Calculations on a surface Ni atom (bonded to 4 Si, and to I of the adsorbate; 0.1 Å above the adsorbate-free surface's top heavy atom) beside reacted SiH2I2 (split into SiH2 (on Ni and Si), I (on Ni) and I (on Si)) on pristine NiSi(010) in the Pnma setting with b as the smallest lattice parameter (coverage 0.89 per nm²) with RPBE ΔSCF on r²SCAN+rVV10 geometries (remark: its lab check passed, but had no case like this; the thin slab distorts; the surface is metastable, as it has a lower form; other products may be lower) yield a Ni 2p3/2 chemical shift referenced to the substrate's own Ni 2p3/2 line of -0.80 eV.